## substitutional F at the O site in amorphous InGaZnO$_{4}$, O site with d(O–Ga) = 1.82 Å and d(O–In) = 2.10, 2.11 Å in the defect-free cell
HSE06 (relaxed in HSE06) results
remark: a learned potential made the glass; not checked against measurements; one site in one model
reaction energy of filling the O vacancy (negative if favourable) (from ½F2, charge 0 when empty and +1 when filled, Fermi level at the conduction band minimum): -4.65 eV
reaction energy of filling the O vacancy (negative if favourable) (from ½F2, charge +2 when empty and +1 when filled, Fermi level at the conduction band minimum): -5.01 eV